| Crystal | Case | Method | Shortest bond from adsorbate B to surface Ir [Å] | Shortest bond from adsorbate H to surface Ir [Å] | Longest B-H bond length within the adsorbate [Å] |
|---|---|---|---|---|---|
| BH3 adsorbed on Ir(111) with an F precoverage of 7.8 nm⁻² | supercell area of 1.03 nm² | rev-vdW-DF2 | 2.12 | 1.82 | 1.34 |